Q: What does optB88-vdW//rev-vdW-DF2 give for OSiO(ads) on NbSi2(10-12) with Si termination (remark: the same calculation in rev-vdW-DF2 missed its lab check)?
A: The formation energy E_f with respect to gaseous H2O, SiH4 and H2 is -2.93 eV.

Q: What does HISS give for O at an interstitial site in amorphous In-Ga-Zn oxide (In:Ga:Zn = 1:2:1 at. ratio) (at a site where it rests at charge 0 as a peroxide ion, with O bonded to Ga at 1.97 Å, Zn at 2.06 Å, and O bonded to In at 2.15 Å, In at 2.16 Å, Fermi level at the conduction band minimum, against ½O2) (remark: a learned potential made the glass; not checked against measurements, and a related check on crystals missed; one site in one model)?
A: The E^f (q = 0) is 0.57 eV and the E^f (q = -2) is -1.82 eV.